Cr solute in TiSi2 (space group Cmcm) (rich limits from the elemental reference phases or the onset of spontaneous vacancy formation, neglecting secondary compound phases) was studied in optB86b-vdW on r²SCAN geometries (remark: the same calculation in r2SCAN missed its lab check; this route is in doubt), where its activation energy for Ti-vacancy-mediated diffusion at equilibrium under Ti-rich conditions, referenced to the most stable site equals 8.83 eV and its equilibrium Ea for Ti-vacancy-assisted diffusion from the ground-state site, Si-rich equals 5.52 eV. Within PBEsol on r²SCAN geometries, Re solute in Ti2N (space group P4_2/mnm) (rich limits from the elemental reference phases or the onset of spontaneous vacancy formation, neglecting secondary compound phases) (remark: the same calculation in r2SCAN missed its lab check) is found to have an activation energy for Ti-vacancy-mediated diffusion at equilibrium under Ti-rich conditions, referenced to the most stable site of 7.41 eV and an equilibrium Ea for Ti-vacancy-assisted diffusion from the ground-state site, N-rich of 5.20 eV.